| formula | symmetry | case | method | remark | ionization energy [eV] |
|---|---|---|---|---|---|
| magnesium hafnium oxide (Mg2HfO4) | C2/m, #12 | (100) facet | DFT (r2SCAN) | - | 6.6 |
| NaInP2Se6 | Fdd2 | (100) surface | DFT (r2SCAN) | - | 5.8 |
| orthorhombic CoNdO3 | Pnma, #62 | (121) facet, nonmagnetic calculation | DFT (r2SCAN) | 4f levels left out | 5.4 |
| ilmenite-type MnGeO3 | R-3 | (0001) surface | DFT (r2SCAN) | - | 4.1 |
| zinc aluminum telluride (ZnAl2Te4) | I-4, #82 | (100) facet | r²SCAN+rVV10 | - | 5.5 |
| barium lanthanum zinc oxide (BaLa2ZnO5) | I4/mcm, #140 | (102) facet | DFT (r2SCAN) | - | 4.1 |
| tetragonal CsN3 | - | (112) facet | DFT (r2SCAN) | - | 4.6 |
| P2Se5 | P21/c, #14 | (010) facet | r²SCAN+rVV10 | - | 5.2 |